Simulation summary

At the r2SCAN+U level, Ni6In2O9 (R-3) shows an E_f of -1.37 eV/atom.

At the r²SCAN level, Hf3NbO (Pm-3m) shows an average volume per atom of 17.5 Å³ per atom.

According to PBEsol, LiRuAl2 (P4/mmm) has a bulk elastic modulus of 104 GPa.

According to r²SCAN, AsBa₂BiO₆ (Cmc2₁) has a bulk elastic modulus of 46 GPa.

At the r²SCAN level, LiAsTeO6 (R3) shows a magnetization M of 0.00 μ_B/atom.

At the r2SCAN+rVV10 level, Sr₁₆Te₁₅ (strontium telluride) (Im3̄m) (NSP calculation) shows an average volume per atom of 38.0 Å³ per atom.

According to HSE06, Li4CdZnIn4Se4S6 (P21/m) has a theoretical smallest direct gap of 2.43 eV.

According to r2SCAN+rVV10, AlAsO₄ (P2/c) has a density ρ of 5.25 g/cm3, an E_hull (compound itself excluded from the hull) of 21 meV/atom and an E_coh per atom of 5.25 eV/atom. Measurements on AlAsO4 (P3121) find a density of 3.25 g/cm³.

According to r²SCAN, the La-Ir compound La₂Ir (Fm3̄m) has a magnetization M of 0.00 μ_B/atom.

At the r²SCAN level, the (101̄1) surface of Ba₃Ca₄Cl₂H₁₂ (P6̄) shows a surface energy per unit area of 0.50 J/m².

At the r2SCAN+rVV10 level, O₆P₂Ru (C2/c) shows a bulk elastic modulus of 83 GPa.

At the r²SCAN level, interstitial H in Co-Pd compound CoPd₂ (P4/nmm) shows a H-induced change in net cell magnetic moment (one atom added) of -0.47 μB.